DFT results

Calculations on Cs2HfO3 (Cmcm) with GGA-PBEsol yield an energy relative to the P21/c phase of -98.18 meV atom⁻¹.
With r2SCAN meta-GGA, we obtain for WO3 (P4/nmm) an energy relative to the P21/c phase of 8.35 meV atom⁻¹.
With r2SCAN+rVV10, we obtain for silicon(IV) selenide (SiSe2) (Pa-3) (remark: doubtful: it includes the strain energy of another functional's geometry) an energy relative to the P21/c phase of 488.5 meV atom⁻¹.
Calculations on gold monosulfide (AuS) (Fm-3m) with r2SCAN+D3(BJ) (remark: doubtful) yield an energy relative to the P21/c phase of 214.7 meV atom⁻¹.
With vdW-DF-cx, we obtain for La2 O6 Pt1 Zn1 (R-3) (remark: doubtful: it includes the strain energy of another functional's geometry) an energy relative to the P21/c phase of 9.16 meV atom⁻¹.
Calculations on samarium disulfide (SmS2) (P4/nmm) with r2SCAN+D3(BJ) (remark: doubtful: it includes the strain energy of another functional's geometry) yield an energy relative to the P21/c phase of 79.34 meV atom⁻¹.
With DFT-LDA, we obtain for N2 O1 Ta1 Y1 (P3221) (remark: doubtful: it includes the strain energy of another functional's geometry) an energy relative to the P21/c phase of 76.23 meV atom⁻¹.
Calculations on SnSe2 (Pa-3) with r2SCAN+rVV10 (remark: doubtful: it includes the strain energy of another functional's geometry) yield an energy relative to the P21/c phase of 150.1 meV atom⁻¹.
With r2SCAN+D3(BJ), we obtain for TCNE (C6N4) (Pm-3m) (remark: doubtful: two programs disagree under rVV10) an energy relative to the P21/c phase of -271.8 meV atom⁻¹.
Calculations on platinum(IV) selenide (PtSe2) (Pa-3) with SCAN (remark: doubtful: it includes the strain energy of another functional's geometry) yield an energy relative to the P21/c phase of 123.2 meV atom⁻¹.
Calculations on Cl (Cmce) with SevenNet-l3i5 (machine-learned potential) (remark: doubtful: it includes the strain energy of another functional's geometry) yield an energy relative to the P21/c phase of -5.68 meV atom⁻¹.
Calculations on BF2 (P42/mnm) with rev-vdW-DF2 yield an energy relative to the P21/c phase of 1193 meV atom⁻¹.